Computed values

When Ga in a void of the film (site 1, with 3 Ti and 6 Si as neighbours) at a contact of amorphous Ti0.50Si0.50 on Si, sample 19 is calculated with PET-MAD (a learned potential, unrelaxed), the segregation energy with respect to a bulk site is 1.96 eV.

When oxygen on Cu(111) at -2% strain is calculated with PET-MAD (a learned potential), the O adsorption energy at 1/4 ML coverage is -2.59 eV, the differential O adsorption energy from 1/4 to 1/2 ML is -1.09 eV, the E_ads(O) from 1/2 to 1 ML is 0.657 eV and the wavenumber of the perpendicular mode of adsorbed O at 1/4 ML is 497 1/cm.

When oxygen on a monolayer of Re on Ir on Re(0001) at -1% strain is calculated with r²SCAN (our DFT code, four layers), the O adsorption energy at 1/4 ML coverage is -3.71 eV and the wavenumber of the perpendicular mode of adsorbed O at 1/4 ML is 537 1/cm.

When a Σ27(115) grain boundary in Rh with C at interstitial site 1, F at interstitial site 2 and substitutional F at the loose site is calculated with PET-MAD (a learned potential), the E_seg per defect is -1.65 eV, the specific grain-boundary energy is -2.95 J/m^2 and the excess free volume is 1.77 Å.

We ran r²SCAN (VASP, on a learned potential's structure) on Se hopping along Si⁴⁺-O-Si⁴⁺ in amorphous SiO2, model B (across 16: Si-O-Si 130°) at -2.1% strain and found that its final-state energy relative to the initial state of the hop is 0.0629 eV and its diffusion barrier is 1.01 eV.

We ran LDA (SIESTA, unrelaxed, minimal basis) on the S-doped Mo Σ3(111) GB (substitution at the compact site) and found that its area-specific resistance (ASR) is 0.845 fΩ m².

We ran PET-MAD (a learned potential) on a Σ3(112) grain boundary in Mo with O at interstitial site 1 and S at interstitial site 2, in a 3-fold supercell and found that its E_seg per defect is -0.658 eV, its specific grain-boundary energy is 0.00853 J/m^2 and its excess free volume is 0.555 Å.

We ran HSE06 on one oxygen atom moving along the Si⁰–Si⁺¹–O pathway (entry 21, with a 2.38 Å Si–Si bond and a 127° Si–O–Si angle) at the model E interface between (111) silicon and SiO2 at -1.5% strain and charge +1 and found that its form. energy (ref. atom in c-Si and same-charge host) is -0.909 eV, its final-state energy relative to the initial state of the hop is 5.22 eV and its diffusion barrier is 5.22 eV.

When a Σ7 twist (0001) grain boundary in Ru with C in hole 1 and S for its tight atom is calculated with PET-MAD (a learned potential), the E_seg per defect is -1.11 eV and the excess free volume is 0.520 Å.

When Sb hopping along Si³⁺-O-Si⁴⁺ at a rough Si(001)/SiO2 interface (across 28: Si-O-Si 163°) at +5.0% strain is calculated with HSE06, the formation energy with the atom's chemical potential taken in crystalline Si is 4.37 eV and the diffusion barrier is 0.226 eV.

We ran a tunnelling model on HSE06 with spin–orbit coupling on Al for Ge in plane 1 (site 3, with 2 Ti, 1 Ge and 2 Si as neighbours) at a contact of amorphous Ti0.33(Si,Ge)0.67 on Si0.5Ge0.5, sample 3 and found that its log₁₀ of the contact resistance-area product in Ω·cm² is -9.00.

We ran PET-OMATPES (a learned potential) on a Σ13(510) grain boundary in Co, second form, with S in hole 1 and B in hole 2 and found that its E_seg per defect is -1.76 eV, its specific grain-boundary energy is -0.23 J/m^2 and its excess free volume is 0.527 Å.

When oxygen on Au(111), after 300 L of O2 at 600 K is calculated with PET-MAD (a learned potential), the differential adsorption energy ΔE_diff of the last O adatoms is -0.804 eV and the mean ΔE_ads per adsorbed O atom is -0.861 eV.

When the Se-doped a-Ti0.33Si0.67/Si contact (sample 3, dopant on Si site 1 in plane 1, with 4 Si neighbors) is calculated with PET-MAD (a learned potential, unrelaxed), the segregation energy with respect to a bulk site is -0.588 eV.

When the In-on-Ge defect in atomic layer 3 (site 2, next to 3 Ge and 1 Si atoms) of the Si0.5Ge0.5/amorphous Ni0.50(Si,Ge)0.50 junction, sample 3 is calculated with r²SCAN (VASP, relaxed, spin orbit: False), the segregation energy with respect to a bulk site is -0.268 eV, the electron SBH shift is 0.171 eV and the change in volume relative to the undoped structure is 3.58 Å^3.

We ran PET-MAD (a learned potential) on Pb hopping along Si⁰-Ge(for Si³⁺)-S(for O) at a Si(001)/SiO2 interface, model A (entry 1: Si-Si 2.39 Å, Si-O-Si 118°) at +2.5% strain and found that its formation energy with the atom's chemical potential taken in crystalline Si is 2.21 eV and its final-state energy relative to the initial state of the hop is -1.13 eV.

When the Se dopant occupying Si site 2 in the film of an a-Ti0.50(Si,Ge)0.50-on-Si0.5Ge0.5 contact (coordination 2 Ti + 1 Ge + 2 Si, sample 19) is calculated with PET-MAD (a learned potential, unrelaxed), the segregation energy with respect to a bulk site is -1.75 eV.

We ran r²SCAN (VASP, on a learned potential's structure) on the Si²⁺–O–Si⁴⁺ migration pathway for S across bridge #21 (150° angle at O) at the Si(001)–SiO2 interface (model B) subjected to -1.5% strain and found that its final-state energy relative to the initial state of the hop is 0.184 eV and its diffusion barrier is 0.776 eV.

We ran PET-MAD (a learned potential) on O2/W(110) with 3/8 ML coadsorbed oxygen (beside the pair) and found that its energy barrier for O2 dissociation is 0.00 eV and its dissociative adsorption energy of O2 is -9.00 eV.

We ran r²SCAN (VASP, relaxed) on the Ge-site Ga impurity in the amorphous overlayer of Ti0.33(Si,Ge)0.67/Si0.5Ge0.5 contact sample #3 (site #6, neighbors Ti ×3, Ge ×1, Si ×2) and found that its segregation energy with respect to a bulk site is -0.583 eV, its electron SBH shift is 0.0468 eV and its change in volume relative to the undoped structure is -0.616 Å^3.

We ran PET-MAD (a learned potential) on a (20-23) grain boundary in Ru with O in hole 1 and O in hole 3 and O for its roomy atom and found that its E_seg per defect is -1.50 eV, its specific grain-boundary energy is -0.871 J/m^2 and its excess free volume is 1.07 Å.

We ran the mean of r²SCAN and BEEF-vdW on O2/Rh(111) (θO = 1/2 ML) and found that its energy barrier for O2 dissociation is 0.45 eV, its dissociative adsorption energy of O2 is -1.57 eV and its work function Φ before O2 reaches the surface is 6.44 eV.

We ran BEEF-vdW (Quantum ESPRESSO) on O2 on the oxygen-precovered (0001) surface of cobalt (1/2 monolayer, +8% strain) and found that its energy barrier for O2 dissociation is 0.043 eV, its dissociative adsorption energy of O2 is -2.69 eV and its work function Φ before O2 reaches the surface is 6.02 eV.

When the sulfur dopant occupying germanium site 3 in atomic layer 1, adjacent to 1 Ti and 3 Si atoms, at the interface of amorphous Ti0.50(Si,Ge)0.50 on Si0.5Ge0.5 (sample 21) is calculated with r²SCAN (VASP, relaxed), the segregation energy with respect to a bulk site is -2.60 eV, the electron SBH shift is 0.0261 eV and the change in volume relative to the undoped structure is 8.77 Å^3.